Calculated properties

Q: What does PBEsol give for VW (space group Pm-3m)?
A: The bulk modulus is 264 GPa.

Q: What does r2SCAN give for HfTiW2C4 (space group P6_3mc)?
A: The bulk modulus is 322 GPa.

Q: What does r2SCAN+rVV10 give for RbLiSn2 (space group C2/c)?
A: The bulk modulus is 15 GPa.

Task: estimate the r2SCAN result for Ta2MoN3 (space group P-62m).
Answer: bulk modulus 357 GPa

Q: What does r2SCAN+rVV10 give for LaPt2Ga4 (space group I4/mmm)?
A: The bulk modulus is 94 GPa.

Task: estimate the r2SCAN+U result for SrNiO3 (strontium nickelate) (space group Pbca).
Answer: bulk modulus 96 GPa

Q: What does PBEsol give for Pt11Ge6 (space group Amm2)?
A: The bulk modulus is 197 GPa.

Q: What does r2SCAN+rVV10 give for ZnInAsTe (space group R3m)?
A: The bulk modulus is 56 GPa.

Task: estimate the r2SCAN+rVV10 result for ZnIn2SiP4 (space group Pc).
Answer: bulk modulus 81 GPa

Task: estimate the r2SCAN result for Sc2NbSi2 (space group P4/mbm).
Answer: bulk modulus 116 GPa

Task: estimate the PBEsol result for Rh2TiGa (space group P4/mmm).
Answer: bulk modulus 215 GPa

Task: estimate the r2SCAN result for Sr11CaSi4Se10 (space group P2_1/m).
Answer: bulk modulus 42 GPa

Task: estimate the r2SCAN+rVV10 result for Ba2La8Al2As2O3 (space group I4/mmm).
Answer: bulk modulus 64 GPa

Task: estimate the r2SCAN+U result for YCu31O48 (space group R3).
Answer: bulk modulus 191 GPa

Task: estimate the r2SCAN+rVV10 result for MnP-type PtGe (space group Pnma).
Answer: bulk modulus 169 GPa

Q: What does r2SCAN give for NaInTe (space group Cmcm)?
A: The bulk modulus is 26 GPa.

Q: What does r2SCAN give for ZnF2·H2O (space group Cmcm)?
A: The bulk modulus is 75 GPa.

Q: What does r2SCAN+rVV10 give for SrLa2Te4 (space group I-42d)?
A: The bulk modulus is 48 GPa.

Q: What does r2SCAN give for TiAgB (space group P-3m1)?
A: The bulk modulus is 140 GPa.

Q: What does r2SCAN give for AgAl9P4Se8 (space group C2)?
A: The bulk modulus is 55 GPa.

Task: estimate the r2SCAN result for LiTiSi (space group P6_3/mmc).
Answer: bulk modulus 89 GPa

Q: What does r2SCAN give for La2Y7HgN9 (space group P4/mmm)?
A: The bulk modulus is 79 GPa.

Task: estimate the r2SCAN result for ThCoC (space group P4_2/mmc).
Answer: bulk modulus 138 GPa

Task: estimate the r2SCAN result for MgZn2AlN3 (space group R3m).
Answer: bulk modulus 158 GPa